* D0a Cu3Al (100) deposited on tetragonal Ni3P (101): r2SCAN+rVV10 work of separation W_sep 3.24 J/m2, minimum atom–atom distance between film and substrate 2.28 Å, Φ(Cu3Al) − Φ(Ni3P) -0.0697 eV
* Fm-3m PbF2(110) on I-42d CuGaS2(110): r2SCAN+rVV10 work of separation W_sep 0.693 J/m2, minimum atom–atom distance between film and substrate 1.86 Å, interface dipole potential -1.30 eV
* face-centered cubic Al (111) deposited on layered LiNbO2 (0001): r2SCAN+rVV10 (remark: this method failed a lab check: work of separation) work of separation W_sep 0.727 J/m2
* orthorhombic BaBr2 (100) deposited on bixbyite Lu2O3 (110): r2SCAN+rVV10 work of separation W_sep 0.701 J/m2, minimum atom–atom distance between film and substrate 2.39 Å, interface dipole potential 1.06 eV
* Pnma PrScO3(101) on Pm-3m SrTiO3(100), fit 3: r2SCAN+rVV10 work of separation W_sep 2.80 J/m2, minimum atom–atom distance between film and substrate 1.87 Å, interface dipole potential -0.831 eV
* face-centered cubic Pd (100) deposited on MgCu2-type ZrW2 (111), coincidence cell 4: r2SCAN+rVV10 work of separation W_sep 5.67 J/m2, minimum atom–atom distance between film and substrate 2.46 Å, Φ(Pd) − Φ(ZrW2) 0.132 eV
* Pnnm CuSe2(101) on P-4m2 CdZnTe2(001) [zincblende (100)]: r2SCAN+rVV10 (remark: this method failed a lab check: work of separation) work of separation W_sep 0.479 J/m2
* TiO2 (112) [I4_1/amd] deposited on hexagonal GaN (11-20): r2SCAN+rVV10 work of separation W_sep 2.08 J/m2, minimum atom–atom distance between film and substrate 1.85 Å, interface dipole potential 0.838 eV